Computed values

GaN (0001) (otherwise H-covered, in-plane strain: −3.0%), reaction NH3(g) + CH3* → NH2* + CH4(g) (exchange with a surface group; the molecule's H atom bonds to the surface group's C atom, and the rest of the molecule stays on the surface) at a surface Ga atom, H on three top atoms in four, a neighbouring Ga bears H, 0.99 nm² cell
functional: r2SCAN+rVV10
Bader atomic charge Q(Ga) of the reacting atom in the transition-state structure: 1.65 e
Bader atomic charge Q(C) of the reacting atom in the transition-state structure: -0.42 e
Bader atomic charge Q(N) of the reacting atom in the transition-state structure: -1.27 e
Bader atomic charge Q(H) of the reacting atom in the transition-state structure: 0.32 e